H/Si₀.₅Ge₀.₅(100)-(2×1) at a coverage of one H on each dimer atom, etch step H(g) → H (on the site's neighbour Si), with the surface's Ge-Si parted (the first reaction of H• near the Si-Si back bond of (*GeH)(*Si)2SiH), near the site: one Si that starts bonded to Si at 2.35, Ge at 2.38, Ge at 2.40 and Ge at 2.41 Å, 1.22 nm² cell by RPBE//r2SCAN+rVV10 (remark: not checked against measurements; one random arrangement of the alloy) -> reaction energy from separated reactants to product -1.13 eV
GaF₃(011̄2) carrying one additional GaF₃ formula unit, reaction Ga(PMe3)* + PMe3(g) → Ga(PMe3)2* at the added Ga atom (originally bonded to 6 F), cell area 2.01 nm² by ωB97M-V//r2SCAN+rVV10 (remark: not checked against measurements; a state may be metastable) -> reaction energy for uptake of the ligand -1.47 eV
amorphous In-Zn-O with In:Zn = 1:5, In atom (bonded to 6 O; 3.59 Å from the defect) at an O vacancy (charge 0; the missing O was bonded to 4 Zn; nearest metals Zn at 1.6 Å, Zn at 1.7 Å, Zn at 1.8 Å, Zn at 2.5 Å and In at 3.0 Å) by r2SCAN (remark: such values missed their lab check, which had only other elements; a learned potential made the glass; it may ionize in a larger cell) -> ¹¹⁵In quadrupolar coupling constant C_Q -106 MHz, asymmetry parameter of the nuclear quadrupole interaction 0.88
gas-phase oxidative addition IrCp(CO) + Cl2 → IrCpCl2(CO) by ωB97X-D3(BJ) -> r(Cl···Cl) in the product, broken bond 3.28 Å, product-state Cl–Cl bond order from Mayer analysis (bond broken in the reaction) 0.00, iridium–chlorine separation, shorter new bond in the product 2.34 Å, Ir-Cl Mayer bond order of the shorter new bond in the product 0.81, d(Ir-Cl), longer new bond, product 2.35 Å, longer new Ir-Cl bond in the product, Mayer bond order 0.81
V_N near the Al₀.₅Ga₀.₅N/GaN(0001) interface, with the Al₀.₅Ga₀.₅N pseudomorphic, 4.1 Å into the Al0.5Ga0.5N from interface 2, the N face, (000-1), of GaN against Al0.5Ga0.5N, at a site bonded to 2 Al + 2 Ga, Fermi level at the VBM of GaN, against N2 molecules by HSE06 (remark: one site in one model; not checked against measurements) -> formation energy for a defect charge of +3 1.20 eV, formation energy for a defect charge of +2 1.62 eV, formation energy for a defect charge of +1 1.95 eV, formation energy for a defect charge of 0 5.06 eV, formation energy for a defect charge of -1 8.44 eV
gas-phase dissociative ionization e⁻ + YCl₃(py) → YCl₃ + pyridine⁺ + 2 e⁻, py: pyridine by B2GP-PLYP-D3(BJ)//ωB97X-D3(BJ) (remark: not checked against measurements) -> minimum energy thermochemically required for the reaction at 0 K 10.88 eV
V_O plus 2 N replacing 2 neighboring O, near the a-HfO₂/a-In₂O₃ heterointerface, within non-crystalline HfO₂, 1.0 Å from interface no. 1 by HSE06 (remark: one site in one model; the defect moves or rebonds away from this site) -> total spin magnetization in charge state +1 1 μB, largest Hirshfeld atomic magnetic moment, on N, in charge state +1 0.71 μB
unmodified RuAl (110) surface, ordered monolayer of the carboxylic acid C5H10O2 (R-COOH → RCOO* + ½ H2, R = butyl), 3.99 molecules/nm², 1 per cell by rev-vdW-DF2 (remark: not checked against measurements; r2SCAN+rVV10's magnetism here may be an artefact) -> ΔE_rxn per molecule (vs uncoated surface + gas, negative if favourable) -1.58 eV, grafting energy per unit area from the vapour onto the ungrafted surface (negative = favourable) -6.3 eV/nm², work function of the bare surface 4.95 eV